fluorinated α-Al2O3(0001), with 15.3 bridging F per nm², etch step *AlF3 + *O + HF(g) + H2O(g) → *AlF3-F + *O-H + H2O(g) (HF splitting its H-F bond over AlF3 and O, with H2O as the proton's relay), 1.37 nm² cell; r²SCAN+rVV10 (remark: a surface atom is also pulled from its site); length of the new Al-F bond in the product: 1.62 Å; length of the new O-H bond in the product: 0.98 Å
AlN(10-10) with all outermost Al and N atoms singly capped by F and H respectively, etch step *AlF + *N + HF(g) + HF(g) → *AlF-F + *N-H + HF(g) (HF splitting its H-F bond over AlF and N, with a second HF as the proton's relay), A_cell = 0.93 nm²; r²SCAN+rVV10; length of the new Al-F bond in the product: 1.66 Å; length of the new N-H bond in the product: 1.01 Å